Simulation summary

HSEsol+SOC run on tetradymite (Bi2Te2S) (R-3m, No. 166), substitutional As impurity at the Bi site, substituted fraction x = 1/14 finished: calculated ε(lowest unoccupied) − ε(highest occupied) = 0.173 eV
GFN1-xTB (tight binding) run on Ge5Si7 (P2, No. 3), neutral Ge interstitial, 48-atom simulation cell finished: calculated ε(lowest unoccupied) − ε(highest occupied) = 0.000 eV
rev-vdW-DF2 run on Rb2CrH5 (P4/mmm), Cd substituting for Cr, 1 in 4 (remark: not the ground state) finished: calculated ε(lowest unoccupied) − ε(highest occupied) = 0.294 eV
HSE06 run on RbMo3S3 (P63/m, No. 176), substitutional Mn impurity at the Mo site, 8.33% Mn-doped (remark: doubtful: the moment doesn't fit the electron count, so bands are partly filled on this k-mesh) finished: calculated ε(lowest unoccupied) − ε(highest occupied) = 0.000 eV, total magnetic moment per cell = 2 μ_B, maximum atom-resolved spin moment = 3.565 μ_B
r2SCAN+D3(BJ) run on Zr2TiS6 (P-3m1, No. 164), substitutional P impurity at the S site (site 2 of 3), substituted fraction x = 1/24 finished: calculated ε(lowest unoccupied) − ε(highest occupied) = 0.000 eV
PBEsol run on chalcopyrite copper gallium selenide (I-42d, No. 122) finished: calculated ε(lowest unoccupied) − ε(highest occupied) = 0.139 eV
HSE06+D3(BJ) run on Ga16BiSe15 (P3m1) finished: calculated ε(lowest unoccupied) − ε(highest occupied) = 0.000 eV
HSE06 run on Sn2GeSi5 (P3m1, No. 156), neutral Si-on-Ge antisite defect (site 2 of 2), 64-atom simulation cell finished: calculated ε(lowest unoccupied) − ε(highest occupied) = 0.175 eV
rev-vdW-DF2 run on MoSTe (P-6m2, No. 187), substitutional P impurity at the S site, substituted fraction x = 1/8 finished: calculated ε(lowest unoccupied) − ε(highest occupied) = 0.000 eV
GFN1-xTB (tight binding) run on Ge13Si3 (R3m, No. 160) finished: calculated ε(lowest unoccupied) − ε(highest occupied) = 0.140 eV
LDA run on Cd3ZnS2Te2 (Pmm2, No. 25), neutral Te-on-Cd antisite defect (next to 4 S), 32-atom simulation cell finished: calculated ε(lowest unoccupied) − ε(highest occupied) = 0.000 eV
PBEsol run on In2Ga5Sb7 (P1, No. 1), substitutional Sn impurity at the Sb site (site 5 of 7), substituted fraction x = 1/14 finished: calculated ε(lowest unoccupied) − ε(highest occupied) = 0.000 eV